Computed values

r²SCAN predicts that ordered Hf0.25Zr0.75O2 (Amm2, No. 38) (+0.5% biaxial strain in the (010) plane) has an energy relative to the unstrained structure of 0.384 meV/atom and a mean in-plane stress σ_∥ (positive = tensile) of 1.418 GPa.

r²SCAN gives Sc4Ir7Co (C2/m, No. 12) (+2.4% uniaxial strain along [001]) (remark: doubtful: it includes the strain energy of another functional's geometry) an energy relative to the unstrained structure of 4.385 meV/atom.

LDA gives ordered Ba0.5Sr0.5O (R-3m, No. 166) (+2.25% shear strain between [0001] and [11-20]) an energy relative to the unstrained structure of 1.691 meV/atom and a shear component of the stress tensor of 1.313 GPa.

PBE gives ordered Hf0.5Zr0.5O2 (P-4m2, No. 115) (+1.5% biaxial strain in the (001) plane) an energy relative to the unstrained structure of 8.666 meV/atom and a mean in-plane stress σ_∥ (positive = tensile) of 8.016 GPa.

PBEsol gives Ba2HfZrP4 (P4mm) (+2% biaxial strain in the (001) plane, other dimensions held) an energy relative to the unstrained structure of 10.95 meV/atom and a mean in-plane stress σ_∥ (positive = tensile) of 3.101 GPa.

SevenNet-l3i5+D3(BJ) (machine-learned potential) predicts that 2H-WS2 (-2.25% uniaxial strain along [11-20], other dimensions held) has an energy relative to the unstrained structure of 5.961 meV/atom and a uniaxial tensile stress (negative in compression) of -4.981 GPa.

revPBE+D3(BJ) predicts that ordered In0.5Al0.5P0.5Sb0.5 (Pmm2, No. 25) (-2% biaxial strain in the (001) plane) has an energy relative to the unstrained structure of 5.876 meV/atom and a mean in-plane stress σ_∥ (positive = tensile) of -1.793 GPa.

PBE+D3(BJ) predicts that NaAuTe (P6_3/mmc, No. 194) (+1% uniaxial strain along [0001]) has an energy relative to the unstrained structure of 0.170 meV/atom and a uniaxial tensile stress (negative in compression) of 0.266 GPa.

PBEsol gives ordered Hf0.25Ti0.75O2 (C222, No. 21) (-3% biaxial strain in the (001) plane) an energy relative to the unstrained structure of 14.63 meV/atom and a mean in-plane stress σ_∥ (positive = tensile) of -6.401 GPa.

PBE gives Li4CaB2O6 (Pnnm, No. 58) (+3% biaxial strain in the (100) plane, other dimensions held) an energy relative to the unstrained structure of 8.082 meV/atom and a mean in-plane stress σ_∥ (positive = tensile) of 4.418 GPa.

PBE+D3(BJ)-ATM predicts that cubic AlN (F-43m, No. 216) (+1% biaxial strain in the (111) plane) has an energy relative to the unstrained structure of 3.156 meV/atom and a mean in-plane stress σ_∥ (positive = tensile) of 4.747 GPa.

PBEsol gives beta-Ga2Se3 (Cc) (-1.5% biaxial strain in the (001) plane) an energy relative to the unstrained structure of 3.313 meV/atom and a mean in-plane stress σ_∥ (positive = tensile) of -1.320 GPa.

PET-OMat-S (machine-learned potential) predicts that Sr2MgIrO6 (Fm-3m) (-1% biaxial strain in the (111) plane) has an energy relative to the unstrained structure of 1.990 meV/atom and a mean in-plane stress σ_∥ (positive = tensile) of -2.529 GPa.

PET-OMAD-S+D3(BJ) (machine-learned potential) gives GeO2 (Pccn, No. 56) (+1.5% biaxial strain in the (001) plane) an energy relative to the unstrained structure of 2.577 meV/atom and a mean in-plane stress σ_∥ (positive = tensile) of 1.824 GPa.

PBE predicts that ordered Sc0.5Al0.5N (P4/mmm, No. 123) (-1% biaxial strain in the (110) plane) has an energy relative to the unstrained structure of 2.939 meV/atom and a mean in-plane stress σ_∥ (positive = tensile) of -4.542 GPa.

PBE predicts that KSbSe2 (P2/c, No. 13) (-4.5% biaxial strain in the (100) plane) has an energy relative to the unstrained structure of 12.49 meV/atom and a mean in-plane stress σ_∥ (positive = tensile) of -1.323 GPa.

PET-MAD-S 1.6+D3(BJ) (machine-learned potential) gives zinc-blende CdS (F-43m) (+1.5% biaxial strain in the (111) plane) an energy relative to the unstrained structure of 3.362 meV/atom and a mean in-plane stress σ_∥ (positive = tensile) of 1.389 GPa.

MACE-MPA-0 (machine-learned potential) gives ordered SnS1.25Se0.75 (Cm, No. 8) (-1.6% uniaxial strain along [100]) an energy relative to the unstrained structure of 1.143 meV/atom and a uniaxial tensile stress (negative in compression) of -0.907 GPa.

MACE-MPA-0 (machine-learned potential) gives Rb4VS4 (P-43m, No. 215) (+1% biaxial strain in the (110) plane) an energy relative to the unstrained structure of 0.297 meV/atom and a mean in-plane stress σ_∥ (positive = tensile) of 0.148 GPa.

PET-OMAD-S (machine-learned potential) predicts that high quartz (SiO2) (+1% uniaxial strain along [11-20]) has an energy relative to the unstrained structure of 0.513 meV/atom and a uniaxial tensile stress (negative in compression) of 1.195 GPa.

rSCAN gives ordered Ba0.5Sr0.5TiO3 (P4mm, No. 99) (+3% biaxial strain in the (001) plane) an energy relative to the unstrained structure of 21.59 meV/atom and a mean in-plane stress σ_∥ (positive = tensile) of 9.372 GPa.

PET-OMat-S+D3(BJ) (machine-learned potential) gives ordered W0.25Mo0.75S0.75Se1.25 (P3m1, No. 156) (-3.6% biaxial strain in the (0001) plane) an energy relative to the unstrained structure of 38.04 meV/atom and a mean in-plane stress σ_∥ (positive = tensile) of -9.399 GPa.

MACE-MPA-0 (machine-learned potential) predicts that GeSi4C (P3m1, No. 156) (+1% biaxial strain in the (0001) plane) has an energy relative to the unstrained structure of 1.373 meV/atom and a mean in-plane stress σ_∥ (positive = tensile) of 1.272 GPa.

PBE predicts that ScCd4 (I4/m) (-1% uniaxial strain along [001]) (remark: doubtful: it includes the strain energy of another functional's geometry) has an energy relative to the unstrained structure of 2.250 meV/atom.

CHGNet 0.3.0 (machine-learned potential) gives HgBa2Ca2Cu3O8 (P4/mmm) (-0.75% biaxial strain in the (100) plane) an energy relative to the unstrained structure of 0.720 meV/atom and a mean in-plane stress σ_∥ (positive = tensile) of -0.961 GPa.

SevenNet-0 (machine-learned potential) gives ordered Sn0.5Si0.5O2 (C2, No. 5) (-0.8% uniaxial strain along [010]) an energy relative to the unstrained structure of 0.135 meV/atom and a uniaxial tensile stress (negative in compression) of -0.273 GPa.

MACE-MPA-0 (machine-learned potential) gives CsSi (I4_1/acd, No. 142) (+2.25% biaxial strain in the (100) plane) an energy relative to the unstrained structure of 2.972 meV/atom and a mean in-plane stress σ_∥ (positive = tensile) of 0.520 GPa.

PET-MAD-S 1.6+D3(BJ) (machine-learned potential) gives ordered InTe0.25Se0.25S0.5 (P3m1, No. 156) (+1.5% biaxial strain in the (0001) plane, other dimensions held) an energy relative to the unstrained structure of 3.570 meV/atom and a mean in-plane stress σ_∥ (positive = tensile) of 1.266 GPa.

r²SCAN+D3(BJ) predicts that P (Cmce, No. 64) (+2.4% biaxial strain in the (010) plane) has an energy relative to the unstrained structure of 10.99 meV/atom and a mean in-plane stress σ_∥ (positive = tensile) of 3.786 GPa.

LDA gives GeBiSbTe4 (R3m, No. 160) (+1.6% uniaxial strain along [1-100], other dimensions held) an energy relative to the unstrained structure of 1.812 meV/atom and a uniaxial tensile stress (negative in compression) of 1.233 GPa.

PBEsol gives ordered SnS1.75Se0.25 (R3m, No. 160) (+1.2% uniaxial strain along [11-20]) an energy relative to the unstrained structure of 0.629 meV/atom and a uniaxial tensile stress (negative in compression) of 0.752 GPa.

SevenNet-l3i5 (machine-learned potential) gives WGeSi (Amm2) (+2% uniaxial strain along [010]) an energy relative to the unstrained structure of 5.231 meV/atom and a uniaxial tensile stress (negative in compression) of 5.704 GPa.